orthorhombic SnWO$_{4}$ (110)/monoclinic BiVO$_{4}$ (110) junction / r2SCAN+rVV10 / separation work: 0.589 J/m^2 / minimum distance across the interface d$_{min}$: 2.20 angstrom / interfacial dipole: 1.05 eV
cubic Mo (100)/orthorhombic SiB$_{3}$ (100) junction / r2SCAN+rVV10 / minimum distance across the interface d$_{min}$: 2.24 angstrom / interfacial dipole: -1.15 eV
tetragonal NiPd$_{2}$ [I4/mmm, #139] / DFT-r2SCAN / V/N: 13.6 Å3/atom
tetragonal Sr$_{3}$Ti$_{2}$O$_{7}$ (001)/cubic Ge (100) junction / r2SCAN+rVV10 / minimum distance across the interface d$_{min}$: 1.95 angstrom / interfacial dipole: -3.32 eV